DFT results

r2SCAN predicts that In7Ga8Al16CrO48 [C2] has an atomic volume of 11.5 Å³/atom.

r2SCAN predicts that La2NiGaSi2 [Imm2] has an atomic volume of 21.5 Å³/atom.

r2SCAN gives GaAlO2 [R-3m] a magnetization M of 0.00 Bohr magnetons per atom.

r2SCAN gives Fe2Co2Al [R-3m] an atomic volume of 11.6 Å³/atom.